First-principles data

Ba1 Mg1 O7 Si2 Sr1 in P2₁, hydrogen interstitial (Hᵢ), in the growth regime where the defect forms most readily
functional: r2SCAN with HSE06 band edges
formation energy with Fermi level at valence band top (charge +1): -1.94 eV
formation energy with Fermi level at valence band top (charge 0): 3.21 eV
formation energy with Fermi level at valence band top (charge -1): 6.46 eV

Cd1 Te2 Zn1 in Cm, lithium replacing zinc (Li_Zn), Wyck. 2a, frac. coords. 0.49 0 0.49, most defect-favoring growth limit
functional: r2SCAN+rVV10 with HSE06 band edges
formation energy with Fermi level at valence band top (charge 0): 0.71 eV
formation energy with Fermi level at valence band top (charge -1): 0.77 eV